Task: estimate the DFT-r2SCAN result for orthorhombic HfRuP (space group Pnma).
Answer: reflectivity at 450 nm 50 %, reflectivity at 550 nm 51 %, reflectivity at 633 nm 52 % and reflectivity at 650 nm 52 %

Task: estimate the DFT-r2SCAN result for orthorhombic W2Si (space group Fddd).
Answer: reflectivity at 450 nm 49 %, reflectivity at 550 nm 51 %, reflectivity at 633 nm 56 % and reflectivity at 650 nm 57 %

Q: What does DFT-r2SCAN give for Zr2Ti5Ni2Zn (space group P4/mbm)?
A: The reflectivity at 450 nm is 53 %, the reflectivity at 550 nm is 59 %, the reflectivity at 633 nm is 58 % and the reflectivity at 650 nm is 58 %.

Q: What does DFT-r2SCAN give for Mg3Pd2In4 (space group C2/m)?
A: The reflectivity at 450 nm is 70 %, the reflectivity at 550 nm is 71 %, the reflectivity at 633 nm is 71 % and the reflectivity at 650 nm is 72 %.